* NbWMo2Se8 [P3m1], at 8 GPa: LAK density of states within about 0.4 eV of the Fermi energy 0.194 states/eV per atom
* CoCu [Pm-3m]: MEAM (force field) Hill shear modulus 42.04 GPa, aggregate Young's modulus Y (VRH) 115.7 GPa, total energy with respect to the P-6m2 structure 170.9 meV per atom, VRH Poisson's ratio 0.376